Computed values

LiSrAs (P6$_3$/mmc, #194); PET-OMat-S (machine-learned potential) (remark: without LO-TO splitting); highest-frequency Γ mode without LO–TO splitting: 376 cm^-1
B1 TaC, -0.5% biaxial strain in the (110) plane; PET-OMat-S (machine-learned potential) (remark: without LO-TO splitting); highest-frequency Γ mode without LO–TO splitting: 534 cm^-1
MgLuNO (P4/mmm, #123); MACE-MPA-0 (machine-learned potential) (remark: without LO-TO splitting); highest-frequency Γ mode without LO–TO splitting: 490 cm^-1
In2N (P63mc); HSE06 (remark: without LO-TO splitting); highest-frequency Γ mode without LO–TO splitting: 343 cm^-1